Simulation summary

| Formula | System | Functional | Remark | Result |
|---|---|---|---|---|
| methyl-terminated amorphous SiO2 with residual OH (2.8 Si-CH3 and 1.4 OH per nm²), a model of SiOCH | bis(cyclopentadienyl)cobalt adsorbed on a full inhibitor layer of bis(dimethylamino)dimethylsilane (bound by SiMe2(NMe2)2 + H* → SiC4H12N* + C2H7N; 0.7 per nm²), lateral cell area: 1.45 nm² | transition-state theory on HSE06-D3(BJ)//r2SCAN+rVV10 | not checked against measurements; one patch of a glass that a learned potential made; the slab may have a lower form; with estimated vibrations | Arrhenius E_des for intact molecular desorption at 250 °C 0.57 eV; log10 of the rate coefficient for molecular desorption in s⁻¹ at 150 °C 9.4; log10 of the rate coefficient for molecular desorption in s⁻¹ at 250 °C 10.7; log10 of the rate coefficient for molecular desorption in s⁻¹ at 350 °C 11.6 |
| Pca2₁ HfO2 with Sc on 12.5% and Ta on 12.5% of the cation sites | fully relaxed (zero stress), one Hf24Sc4Ta4O64 SQS realization, single ferroelectric domain, Voigt axes 1 ∥ long lattice vector and 3 ∥ P counted from fluorite | r2SCAN+rVV10 | not checked against measurements | piezoelectric strain constant d33 -1.9 pm/V; piezoelectric strain constant d31 -3.5 pm/V; piezoelectric strain constant d32 -1.9 pm/V; piezoelectric strain constant d15 -3.2 pm/V; piezoelectric strain constant d24 6.7 pm/V; piezoelectric strain coefficient d33,f of a laterally clamped film, along c -3.50 pm/V |
| amorphous Al2O3 with 7.2 OH per nm² | surface Al atom (bonded to 4 O, and to Cl of the adsorbate; 1.5 Å below the adsorbate-free surface's top heavy atom) beside reacted SiHCl3 (split into Cl2H2OSi (with OH from the slab, with no bond to the surface) and Cl (on Al)), coverage 0.90 per nm² | HSE06 ΔSCF on r2SCAN+rVV10 geometries | its lab check passed, but had no case like this; one small patch, and a learned potential made the glass; the surface is metastable, as it has a lower form; other products may be lower | Al 2p3/2 BE shift from the substrate signal 0.10 eV |
| near-interfacial V_O in an amorphous Al2O3/In3GaZn2O8 bilayer, both layers amorphous | 1.4 Å into the amorphous Al2O3 from interface 2, total charge +1, reaction: H in the O vacancy → the vacancy + H on a nearby anion | HISS + transition-state theory with a kT/h prefactor | one path at one site in one model; the products have a lower arrangement; not checked against measurements | log10 of the backward rate constant in s⁻¹, including ZPE correction, at 125 °C 5.0; log10 of the backward rate constant in s⁻¹, including ZPE correction, at 400 °C 8.5 |
| reaction [Se(OH)3]⁺(aq) ⇌ [SeO(OH)2](aq) + H⁺(aq) | - | PBE0-D3(BJ)/SMD//B3LYP-D4 with 12 explicit outer waters | the same calculation in ωB97M-V/SMD missed its lab check; the method's mean absolute error on like measurements is 2.2 log units | acid ionization constant (pK_a) at 25 °C -2.6 |
| wurtzite Al0.75Sc0.25N doped with 8.33% Ga on the cation sites | (0001) film, ε_xx = ε_yy = -1%, single SQS cell (Al32Sc12Ga4N48) | HSE06 on r2SCAN+rVV10 geometries | this method missed its lab check | computed VBM–CBM gap (counting any defect levels) 4.97 eV |
| Si(100)-(2×1), with one NH2 and one H on each dimer, and every NH2 on the same side of the row | recoil ejection of NH2 from the surface, NH2 launched as a whole along the outward normal, its N having 1 bond to surface Si and lying 0.61 Å below the outermost atom, 1.18 nm² surface cell, T = 0 K | r2SCAN+rVV10 on r2SCAN geometries | the same calculation in r2SCAN missed its lab check on differences between elements' cohesive energies | energy to remove a neutral NH2 fragment to infinity without any relaxation 3.95 eV |
| low-density amorphous structure of InGaZnO4 at 4.75 grams per cubic centimetre | O atom (bonded to 2 In, 1 Ga and 1 Zn; 3.40 Å from the defect) at an O vacancy (charge 0; the missing O was bonded to 2 In and 1 Ga; nearest metals Ga at 1.9 Å, In at 1.9 Å, In at 2.4 Å, Zn at 3.3 Å and Zn at 3.4 Å) | r2SCAN | such values missed their lab check; a learned potential made the glass; the structure isn't a minimum in HSE06 | NQCC C_Q for ¹⁷O 1.16 MHz; η_Q 0.48 |
| amorphous Ta2O5 with 4.7×10¹⁴ OH/cm² | reaction Mo(C6H6)2 → Mo(C6H6)* + C6H6, lateral cell area: 1.27 nm² | HSE06-D3(BJ)//r2SCAN+rVV10 | r2SCAN+rVV10 missed its lab check on barriers; a lower path may exist; a structure isn't fully relaxed; one patch of a glass that a learned potential made; the products lie above the transition state; the slab has a lower form | E_TS − E_IS, with the adsorbed state as initial state (IS) 2.00 eV; transition-state energy relative to the separated reactants 0.63 eV |
| m-hafnia | Si(Hf)–H(i), charge 0, spin 1/2, about C1 symmetry, nucleus: O with 1 Si at 1.67 Å and 2 Hf at 2.13 to 2.18 Å, 1.67 Å from the atom with the most spin | PBEsol on HSE06 geometries | this charge is never the stable one | ¹⁷O hyperfine coupling (A_xx + A_yy + A_zz)/3 -51.3 MHz; uniaxial hyperfine constant b of the oxygen-17 nucleus (A∥ = a + 2b) -12.7 MHz; quadrupolar coupling constant χ of oxygen-17 -2.74 MHz; spin-up minus spin-down electron count in the atom's Voronoi cell 0.077 electrons |
| a-InGaZnO (In:Ga:Zn = 2:1:1) | In atom (bonded to 6 O; 3.92 Å from the defect) at an O vacancy (charge 0; the missing O was bonded to 2 Ga and 1 Zn; nearest metals Ga at 1.4 Å, Ga at 1.5 Å, Zn at 2.1 Å, Ga at 2.8 Å and Ga at 3.7 Å) | r2SCAN | not checked against measurements; a learned potential made the glass; with the core hole its sign may differ | In 1s binding energy shift without final-state effects, relative to the In average in the defect-free film -0.34 eV; ΔE_B(In 1s, initial state) with respect to the same site in the defect-free cell -0.07 eV |
| O-site F in amorphous In-Zn mixed oxide ([In]:[Zn] = 1:2) | site: O, original coordination: 4 Zn (1.88, 1.92, 1.94, 2.12 Å) | DD-PBE0 | a learned potential made the glass; not checked against measurements; one site in one model | reaction energy for filling the oxygen vacancy with ½F2 (charge state 0 → +1, Fermi level at the CBM, negative if favorable) -4.37 eV; reaction energy for filling the oxygen vacancy with ½F2 (charge state +2 → +1, Fermi level at the CBM, negative if favorable) -4.18 eV |
| Si-Br hydrolysis (aq., HF-assisted, SiH(SiH3)2-Br cluster for post-halogen-etch Si) | associative pathway, 3 additional explicit waters, etchant concentration 1 mol/L | ωB97M-V/SMD//B3LYP-D4 | this method missed its lab check | Gibbs free energy of the reactant complex relative to the separated reactants at 25 °C 29.2 kJ mol⁻¹; ΔG(INT) vs. separated reactants (adduct, 25 °C) 20.5 kJ mol⁻¹; Gibbs free energy ΔG at 25 °C of the second transition state, involving cleavage of the Si–Br bond and 2 hydrogen transfers, referenced to infinitely separated reactants 22.5 kJ mol⁻¹; G_rel of the product complex (25 °C, reference: infinitely separated reactants) 7.9 kJ mol⁻¹ |
| reaction Ru(Me-amd)(CO)2* → Ru(Me-amd)(CO)* + CO* on Ru(10-15) | Me-amd: N,N'-dimethylacetamidinate | harmonic transition-state theory on rev-vdW-DF2 | this method missed its lab check on barriers | log10 of the forward rate coefficient in s⁻¹ at 200 °C 12.0; log10 of the forward rate coefficient in s⁻¹ at 300 °C 12.2; log10 of the forward rate coefficient in s⁻¹ at 400 °C 12.3; log10(k_rev/s⁻¹) at 300 °C, per site at unit coverages 10.9 |
| HfO2 with the monoclinic P21/c structure, Sc acceptors on 6.25% of the cation sublattice, O-site vacancies (1.56%) providing charge compensation | film constrained in plane to the (111) net of the polar phase, biaxially strained by -2%, own lowest-energy orientation, alloy modeled by one Hf30Sc2O63 SQS | LDA | not checked against measurements; the monoclinic phase is strongly distorted | pseudocubic lattice parameter, shortest axis 4.982 Å; median of the three pseudocubic lattice parameters 5.091 Å; longest pseudocubic lattice constant 5.267 Å |
| monoclinic (P21/c) Hf0.5Zr0.5O2 with Ca on 3.12% of the cation sites and compensating vacancies on 1.56% of the O sites | clamped to the polar phase's (111) plane at -1% biaxial strain, in its own lowest orientation, one quasi-random Zr16Hf15CaO63 cell | r2SCAN+rVV10 | the monoclinic phase is strongly distorted | effective coordination number (ECN) of Ca 5.8; mean bond length at Ca sites 2.280 Å; effective coordination number (ECN) of Hf 6.3; mean bond length at Hf sites 2.110 Å; effective coordination number (ECN) of Zr 6.3; mean bond length at Zr sites 2.129 Å |